With r2SCAN, of the electrons alone, at long wavelengths, we obtain for NbCsB₂O₆ (Cm, #8) a refractive index of 1.794 and a birefringence of 0.085.

With r2SCAN, of the electrons alone, at long wavelengths, we obtain for AsPO₄ (P2₁, #4) a refractive index of 1.816 and a birefringence of 0.246.

Calculations on La₄O₄Se₃ (Amm2, #38) with r2SCAN, of the electrons alone, at long wavelengths yield a refractive index of 2.673 and a birefringence of 1.097.

With r2SCAN, of the electrons alone, at long wavelengths, we obtain for sodium holmium chloride (Na₃HoCl₆) (R3, #146) a refractive index of 1.598 and a birefringence of 0.000.

Calculations on glaserite-type Rb₃LuP₂O₈ with r2SCAN, of the electrons alone, at long wavelengths yield a refractive index of 1.633 and a birefringence of 0.034.

Calculations on SrC₄O₄ (I4/mcm, #140) with r2SCAN, of the electrons alone, at long wavelengths yield a refractive index of 1.767 and a birefringence of 0.174.

As measured, Y2O2S (P-3m1) has a refractive index of 2.15. Calculations on hexagonal Y2O2S (P-3m1) with r2SCAN, of the electrons alone, at long wavelengths yield a refractive index of 2.173 and a birefringence of 0.011.

With r2SCAN, of the electrons alone, at long wavelengths, we obtain for hexagonal perovskite Ti₄La₄BaO₁₅ a refractive index of 2.364 and a birefringence of 0.116.

With r2SCAN, of the electrons alone, at long wavelengths, we obtain for CsCuMgS2 (I-4m2) a refractive index of 2.125 and a birefringence of 0.151.

With r2SCAN, of the electrons alone, at long wavelengths, we obtain for Sc2CBr2 (R-3m) a refractive index of 2.693 and a birefringence of 0.720.

With r2SCAN, of the electrons alone, at long wavelengths, we obtain for tantalum vanadium oxide (TaVO₅) (Cmcm, #63) a refractive index of 2.057 and a birefringence of 0.137.

In experiments on NaHF2 (R-3m), the refractive index is 1.331 (at 589 nm, greatest principal value). With r2SCAN, of the electrons alone, at long wavelengths, we obtain for NaHF₂ (I4/mcm, #140) a refractive index of 1.359 and a birefringence of 0.040.

With HSE06, of the electrons alone, at long wavelengths, we obtain for calcium tantalum oxide (CaTa₂O₆) (P-31m, #162) a refractive index of 1.924 and a birefringence of 0.295.

With r2SCAN, of the electrons alone, at long wavelengths, we obtain for α-Ga4GeO8 (C2/m) a refractive index of 1.903 and a birefringence of 0.073.

Calculations on LiBF₄ (C222₁, #20) with r2SCAN, of the electrons alone, at long wavelengths yield a refractive index of 1.279 and a birefringence of 0.001.

Calculations on radium palladium zirconium oxide (Ra₂PdZrO₆) (R-3m, #166) with r2SCAN, of the electrons alone, at long wavelengths yield a refractive index of 2.339 and a birefringence of 0.178.

Calculations on K2AuNbO4 (Amm2) with r2SCAN, of the electrons alone, at long wavelengths yield a refractive index of 2.202 and a birefringence of 0.340.

Calculations on LiCa2CuP2 (Pnma) with r2SCAN, of the electrons alone, at long wavelengths yield a refractive index of 3.034 and a birefringence of 0.027.

Calculations on calcium lead mercury fluoride (CaPbHgF₆) (P3m1, #156) with r2SCAN, of the electrons alone, at long wavelengths yield a refractive index of 1.714 and a birefringence of 0.003.

With r2SCAN, of the electrons alone, at long wavelengths, we obtain for lithium cadmium antimonide (LiCdSb) (F-43m, #216) a refractive index of 3.540 and a birefringence of 0.000.

With r2SCAN, of the electrons alone, at long wavelengths, we obtain for Cs₂Na₃C₂N₇ (Fmmm, #69) a refractive index of 1.700 and a birefringence of 0.055.

Calculations on cesium lithium calcium sulfide (CsLiCaS₂) (I-4m2, #119) with r2SCAN, of the electrons alone yield a refractive index of 1.852 and a birefringence of 0.062.

Calculations on HgAs₂O₆ (P-31m, #162) with r2SCAN, of the electrons alone, at long wavelengths yield a refractive index of 2.086 and a birefringence of 0.054.

With r2SCAN, of the electrons alone, at long wavelengths, we obtain for Bi₂Sm₂Si₃O₁₂ (I2₁3, #199) a refractive index of 1.904 and a birefringence of 0.000.